Hf2SiS6 (P-31m, #162)
functional: HSE06+D3(BJ)
remark: doubtful: it includes the strain energy of another functional's geometry
energy relative to the composition-weighted average of SiS2 and HfS2 in their P-3m1 forms: 99.72 meV/atom